Computed values

| formula | symmetry | system | method | remark | result |
|---|---|---|---|---|---|
| Na2Sr2CS | P-6 | +3% uniaxial strain along [0001], other dimensions held | PBEsol | - | ΔE vs. the undeformed cell 4.346 meV per atom; uniaxial stress (+ tensile, − compressive) 2.123 GPa |
| silica (SiO2) | C2/c | -3% uniaxial strain along [001] | BKS (force field) | - | ΔE vs. the undeformed cell 3.127 meV per atom; uniaxial stress (+ tensile, − compressive) -2.580 GPa |
| Ni8PtFe3 | Pmmm | -1.5% biaxial strain in the (001) plane | MACE-MPA-0 (machine-learned potential) | - | ΔE vs. the undeformed cell 5.190 meV per atom; average in-plane stress (tensile positive) -4.946 GPa |
| trigonal tellurium | P3121 | +2.4% biaxial strain in the (0001) plane | PBE+D3(BJ) | - | ΔE vs. the undeformed cell 4.234 meV per atom; average in-plane stress (tensile positive) 0.862 GPa |
| Ga2AlN3 | Imm2 | +1.5% biaxial strain in the (001) plane | rev-vdW-DF2 | - | ΔE vs. the undeformed cell 3.788 meV per atom; average in-plane stress (tensile positive) 3.707 GPa |
| ordered InTe0.25Se0.25S0.5 | P3m1 | +1% biaxial strain in the (0001) plane | PBE+D3(BJ) | - | ΔE vs. the undeformed cell 1.244 meV per atom; average in-plane stress (tensile positive) 0.678 GPa |
| tetragonal rutile tin dioxide | - | -2% uniaxial strain along [100] | MACE-MPA-0 (machine-learned potential) | - | ΔE vs. the undeformed cell 1.919 meV per atom; uniaxial stress (+ tensile, − compressive) -2.431 GPa |
| ordered PbS0.125Se0.875 | Amm2 | +2% uniaxial strain along [100], other dimensions held | rev-vdW-DF2 | doubtful | ΔE vs. the undeformed cell 4.189 meV per atom |